DFT results

Ti₂PbSrO₆ (space group I4mm), (100) face; r2SCAN+rVV10; surface energy per unit area: 1.41 J/m2
CuCdGe3As5 (space group P1); DFT-HSE06; theoretical E_g^dir: 0.30 eV
AlNbO3 (space group P-6m2); r2SCAN, quasi-harmonic to first order; r²SCAN linear thermal expansion coefficient α_c at 300 K: 9.8 ×10⁻⁶ K⁻¹
WErB₄ (space group Pbam), (110) face; DFT-r2SCAN; work function Φ: 4.43 eV
ThPt₂Se₄ (space group I4₁/a), gap: HSE06; Meep, on r2SCAN+rVV10 with the gap of HSE06; best focus (BF) difference between two pitches on the photomask: 5.1 nm; contrast of the reticle's dense line/space pattern: 97.1 %
Y₂S₃ (space group P-4m2); DFT-r2SCAN; incompressibility: 88 GPa
Cd₂AsI (space group P-4m2); r2SCAN+rVV10; E_f: -0.33 eV per atom
B₂AsP (space group I-42d); DFT-r2SCAN; r2SCAN phonon thermal conductivity in the a direction at 300 K from Boltzmann transport theory: 262.76 W m-1 K-1; phonon thermal conductivity along b at 300 K from r²SCAN Boltzmann transport calculations: 262.76 W m-1 K-1; κ_L,c(300 K) from DFT (r2SCAN) + phonon BTE: 263.27 W m-1 K-1; Λ at κ_cum/κ_L = 0.5 (r2SCAN phonon BTE, 300 K): 743.5 nm; direction-averaged phonon thermal conductivity of the isotopically pure crystal at 300 K from the Boltzmann transport equation with r2SCAN: 274.17 W m-1 K-1; fractional four-phonon contribution to the inverse lifetime of heat-carrying phonons at 300 K from Boltzmann transport theory at the r2SCAN level: 3.5 %
V₂MnF₆ (space group C2/m); r2SCAN+U; net spin moment: 0.00 Bohr magnetons per atom
ZnCdMgAs₂ (space group P2₁/m); r2SCAN+rVV10; calculated density: 5.73 g/cc; E_compound − E_competing phases: 26 meV/atom; atomisation energy per atom: 2.56 eV per atom
Ca₂Sr₂BaGe₂N₆ (space group C2/m), (001) face; DFT-r2SCAN; surface energy per unit area: 0.99 J/m2
PbSe3 (space group P-421m); HSE06 with spin-orbit coupling where it matters, over all directions; electron band mass: 0.16 m_e
ScBiO₄ (space group Cmmm); DD-r2SCANH with spin-orbit coupling; theoretical band gap E_g: 2.33 eV
WTe7O24 (space group R-3); DFT-HSE06; lattice thermal conductivity along the most conductive direction at 300 K from the Boltzmann transport equation with HSE06: 40.23 W m-1 K-1
GaPdHo (space group Pnma); phonons alone in r2SCAN, at 300 K; electron λ_mfp (300 K, r2SCAN): 4.2 nm
VTaO₅ (space group Pnma); r2SCAN+D4; theoretical band gap E_g: 2.57 eV
Ga₂MgSiAs₄ (space group P222₁), (001) face; r2SCAN+rVV10; surface energy per unit area: 0.97 J/m2
Sr8BiSb3Se2 (space group C2), carriers: both; HSE06 with spin-orbit coupling where it matters, averaged at 300 K; HSE06 mean hole effective mass m_h*: 0.39 m_e
Si₂B (space group I4₁/amd); DFT-r2SCAN; volume: 14.7 Å3/atom
Cu₂Ge₃As₂Te₂ (space group Imm2); r2SCAN+rVV10, for the best-conducting or the mean polarisation (remark: above a zero of ε1 at 0.54 eV that is too damped to count); lowest plasmon excitation energy (polarization-averaged or polarized along the best-conducting direction): 16.71 eV
Bi₂Sc₃Se (space group Fddd); DFT-r2SCAN; incompressibility: 69 GPa
Na2N (space group Immm); rev-vdW-DF2; net spin moment: 0.00 Bohr magnetons per atom
CaO2 (space group I41/acd); DFT-HSE06; theoretical band gap E_g: 5.10 eV
Bi2Ti2O7 (space group P41212); r2SCAN+rVV10; theoretical E_g^dir: 2.98 eV [measured: Bi2Ti2O7 (pyrochlore, Fd-3m): band gap 2.8 eV (approximate)]